Calculated properties

crystal & system & functional & remark & result \\
\hline
pristine W(110) & reaction Hf(MeCp)2Me(OMe) → C14H19HfO* + H* (by C-H scission; Hf(MeCp)2Me(OMe) = methoxo(methyl)bis(methylcyclopentadienyl)hafnium) at a full inhibitor layer of butanethiol (bound by BuSH → C4H9* + S* + ½ H2; 2.7 per nm²), lateral cell area: 1.48 nm² & optB88-vdW//r2SCAN+rVV10 & not checked against measurements & TS energy relative to separated reactants 0.19 eV; activation barrier relative to the adsorbed state 1.31 eV; change in transition-state energy due to the inhibitor (inhibited − uninhibited, most favorable site on each) 2.42 eV; ΔE, separated reactants → adsorbed products -0.51 eV \\
methylated amorphous SiO$_2$ with 2.8 Si-CH$_3$/nm² and 1.4 OH/nm² (model of SiOCH) & reaction [C2H3O2]* + Ru(dmpd)2 → dmpd* + [C2H3O2]Ru(dmpd) (Ru(dmpd)2 = bis(2,4-dimethylpentadienyl)ruthenium) at a full inhibitor layer of acetic acid (bound by AcOH + OH* → C2H3O2* + H2O; 0.7 per nm²), lateral cell area: 1.45 nm² & HSE06-D3(BJ)//r2SCAN+rVV10 & not checked against measurements; a higher saddle may lie on the way; a spectator ligand has slipped on or left its metal; from a constrained structure, not a true saddle; one patch of a glass that a learned potential made; the slab may have a lower form & TS energy relative to separated reactants 3.27 eV; activation barrier relative to the adsorbed state 4.00 eV \\
amorphous HfO2 with 6.7 OH per nm² & reaction O-H* + MoO2Cl2 → O-MoO2Cl* + HCl at a full inhibitor layer of trimethoxy(propyl)silane (bound by Si(nPr)(OMe)3 + H* → SiC5H13O2* + CH4O; 2.5 per nm²), less one molecule per cell,, 1.19 nm² cell & HSE06-D3(BJ)//r2SCAN+rVV10 & not checked against measurements; an unconfirmed saddle; one patch of a glass that a learned potential made & TS energy relative to separated reactants -0.83 eV; activation barrier relative to the adsorbed state 0.82 eV; change in transition-state energy due to the inhibitor (inhibited − uninhibited, most favorable site on each) 0.33 eV \\
amorphous Si$_3$N$_4$ with 4.3×10¹⁴ cm⁻² NH$_2$ and 4.3×10¹⁴ cm⁻² NH & reaction [C2H3O2]* + Ru(cymene)(chd) → [C2H3O2]Ru(cymene)* + chd (Ru(cymene)(chd) = (1,3-cyclohexadiene)(p-cymene)ruthenium) at a full inhibitor layer of acetic acid (bound by AcOH + NH2* → C2H3O2* + NH3; 4.3 per nm²), lateral cell area: 1.16 nm² & optB88-vdW//r2SCAN+rVV10 & not checked against measurements; from a constrained structure, not a true saddle; its edge-sharing tetrahedra may be unusually reactive; one patch of a glass that a learned potential made; the slab has a lower form; the true top may be higher & TS energy relative to separated reactants 2.14 eV; activation barrier relative to the adsorbed state 3.37 eV \\
pristine Ru(0001) & reaction Ru(EtCp)2 → C14H17Ru* + H* (by C-H scission; Ru(EtCp)2 = bis(ethylcyclopentadienyl)ruthenium) at a full inhibitor layer of CF3COOH (bound by CF3COOH → C2O2F3* + ½ H2; 6.3 per nm²), lateral cell area: 1.57 nm² & optB88-vdW//r2SCAN+rVV10 & not checked against measurements; from a constrained structure, not a true saddle; the inhibitors move aside, over an unknown barrier & TS energy relative to separated reactants 3.81 eV; activation barrier relative to the adsorbed state 4.90 eV; change in transition-state energy due to the inhibitor (inhibited − uninhibited, most favorable site on each) 5.49 eV \\
pristine Mo(110) & reaction Hf(NMe2)4 → C8H23HfN4* + H* (by C-H scission; Hf(NMe2)4 = tetrakis(dimethylamido)hafnium) at a full inhibitor layer of trimethoxy(propyl)silane (bound by Si(nPr)(OMe)3 → SiC5H13O2* + CH2O* + ½ H2; 2.0 per nm²), less one molecule per cell,, lateral cell area: 1.54 nm² & rev-vdW-DF2//r2SCAN+rVV10 & not checked against measurements & TS energy relative to separated reactants -0.30 eV; activation barrier relative to the adsorbed state 0.29 eV; change in transition-state energy due to the inhibitor (inhibited − uninhibited, most favorable site on each) 2.52 eV; ΔE, separated reactants → adsorbed products -1.33 eV \\
clean (100)-oriented TiN surface & reaction TiCl4 → TiCl3* + Cl* at a full inhibitor layer of acetylacetone (enol) (bound by Hacac → C5H7O2* + ½ H2; 3.4 per nm²), lateral cell area: 1.78 nm² & optB88-vdW//r2SCAN+rVV10 & not checked against measurements & TS energy relative to separated reactants 0.56 eV; change in transition-state energy due to the inhibitor (inhibited − uninhibited, most favorable site on each) 3.37 eV; ΔE, separated reactants → adsorbed products -0.17 eV \\
Si$_{28}$B$_{24}$N$_{54}$C$_8$H$_{10}$ model of amorphous SiBCN with 8 at.% hydrogen & reaction B-C + H2 → B-H + H-C of one molecule with one B-C bond, single bond of length 1.64 Å chosen for a low saddle-point energy, nearest neighbours 1 N and 2 C for the attacked B, 2 B and 2 Si for the leaving C, angles to the bond at the latter 91°, 117° and 121° & rev-vdW-DF2 on r2SCAN+rVV10 geometries & barely checked against measurements; the glass is a bond-switching model; other bonds change too; this glass's gap and easiest reactions may be those of defects; probably about 0.2 eV too low, to judge by coupled cluster on molecules & energy of the transition state with respect to the separated reactants (free molecule and glass) 0.65 eV; energy barrier relative to the most stable pre-reaction complex at the bond 0.84 eV \\